Simulation summary

C18Br2F10N2S2 in P21/c, 4 GPa
functional: HSE06+D3
calculated band gap: 2.76 eV

Mn5Fe2Ni7 in P4/mmm, +3.6% biaxial (001) strain at constant perpendicular cell length
functional: DFT (PBEsol)
calculated band gap: 0.00 eV

C12H24As2Te2 in P-1
functional: rVV10
calculated band gap: 0.00 eV

Ga3Al5P7As in R3m, -0.75% isotropic strain within the (0001) plane
functional: HSE06 hybrid DFT
calculated band gap: 2.08 eV

InAl6As3Sb4 in R3m
functional: HSE06 hybrid DFT
calculated band gap: 0.57 eV

La4Al2O in I4/mmm
functional: HSE06 hybrid DFT
calculated band gap: 0.00 eV

Zr2AgNiCu2In2 in P-4m2
functional: HISS
calculated band gap: 0.00 eV

C8H8N2Se2 in C2/c, 3 GPa
functional: revPBE0
calculated band gap: 2.22 eV

Ir2Rh4Al3Sn3 in Pmmm
functional: r2SCAN+SOC
calculated band gap: 0.00 eV

Kr in Fm-3m, at 8 GPa
functional: HISS
calculated band gap: 9.90 eV
observed: Kr (solid) at ambient pressure: band gap = 11.6 eV (direct)

matlockite-type BaFCl
functional: HSEsol
calculated band gap: 6.67 eV

YAgAl in Imm2
functional: WC
calculated band gap: 0.00 eV

NaCrSe2 in P-3m1, 4.5 GPa
functional: DSH
calculated band gap: 1.89 eV

Hf2Zr7C6 in P1
functional: HSE06 hybrid DFT
calculated band gap: 0.00 eV

Ge2SeTe, nanosheet, uniaxial strain of -1.5% parallel to the shortest primitive vector
functional: GW (G₀W₀@r2SCAN)
calculated band gap: 0.95 eV

Ru2CoPt4Al in P4/mmm, on the lattice of Ru2CoPt4Cu
functional: HISS
calculated band gap: 0.00 eV